DFT results

Calculations on AgAu2Mg2Sc2Zn (No. 115) with HSEsol yield a calculated E_gap of 0.0 eV. With PBEsol+DMFT, we obtain for MgNiP (No. 187) a max. long-lived d moment (PM state) of 0.036 μB, a largest unscreened (instantaneous) d-shell local moment of 0.939 μB and a quasiparticle mass enhancement of 1.156. With LDA, we obtain for TeTi2 (No. 194) a formation energy of -0.3 eV per atom. Calculations on Cd3Sn (No. 221) with HSE06 (remark: without LO-TO splitting) yield a highest phonon wavenumber at q = 0 (without LO–TO splitting) of 111 cm^-1.